| Crystal | Symmetry | Case | experiment | Theory | Result |
|---|---|---|---|---|---|
| MoTa | P4/nmm | - | - | LDA | density of states within about 0.2 eV of the Fermi level 0.583 states/eV per atom; mean Fermi velocity 7.343 10⁵ m/s |
| ordered Mg0.5Zn0.5O | P3m1 | - | Mg0.5Zn0.5O (alloy): band gap = 4.5 eV (film, metastable solid solution) | r2SCAN | calculated band gap 2.31 eV |
| Al3PAs2 | I-4m2 | - | - | PET-OMat-S (machine-learned potential) | lowest optical phonon at the zone centre (negative if imaginary) 89.85 cm⁻¹; mean lattice thermal conductivity at 300 K 45.30 W/(m K); lattice thermal conductivity across the c axis at 300 K 49.90 W/(m K); mean lattice thermal conductivity at 300 K with a single isotope of each element 45.30 W/(m K) |
| NbZrN2 | P-6m2 | - | - | r2SCAN | resistivity times mean free path, ρλ (in the basal plane) 19.22 10⁻¹⁶ Ω m²; resistivity times mean free path, ρλ (along c) 8.425 10⁻¹⁶ Ω m² |
| AgKBr2 | P4/mmm | - | - | r2SCAN | calculated band gap 1.58 eV |
| half-Heusler HfPtGe | F-43m | - | - | LDA | electron effective mass 1.02 electron masses |
| CaMg2Sb2 | P-3m1 | at 1 GPa | - | LDA | hole mass (harmonic mean over directions) 0.206 m_e |
| Ge5Si | P3m1 | (11-20) biaxial strain, ε = +0.75% | - | PBEsol | energy relative to the unstrained cell 1.249 meV/atom; mean in-plane stress, positive in tension 1.230 GPa |
| rock-salt NaF | Fm-3m | (001) biaxial strain, ε = -0.5% | - | PET-MAD-S 1.6+D3(BJ) (machine-learned potential) | energy relative to the unstrained cell 0.257 meV/atom; mean in-plane stress, positive in tension -0.731 GPa |
| rock-salt ScN | - | - | Debye temperature = 721 K | PET-OMAD-S (machine-learned potential) | longitudinal speed of sound in a polycrystal 9.687 km/s; transverse speed of sound in a polycrystal 6.107 km/s; elastic Debye temperature 896.1 K |
| NbTa2TiGe4 | I-4m2 | - | - | r2SCAN | volume 17.8 Å³ per atom |
| Al3P2N | Imm2 | - | - | PET-MAD-S 1.6 (machine-learned potential) | lowest optical phonon at the zone centre (negative if imaginary) 169.0 cm⁻¹; mean lattice thermal conductivity at 300 K 55.72 W/(m K); mean lattice thermal conductivity at 300 K with a single isotope of each element 55.72 W/(m K) |